r2SCAN gives monoclinic YbThC₂H₂ (Cm) a computed bandgap energy of 0.00 eV.